Simulation summary

We ran PBEsol on DyAg3Ga2 (P6/mmm) (on the lattice of DyCu3Ga2) (remark: doubtful) and found that its mean density of states in a window of roughly ±0.2 eV centred on EF is 1.399 states/eV per atom and its spin polarization near the Fermi level is -71.54 %.

We ran LDA on LaPd2Al (R-3m) and found that its mean density of states in a window of roughly ±0.2 eV centred on EF is 0.537 states/eV per atom and its ⟨vF⟩ is 5.242 10⁵ m/s.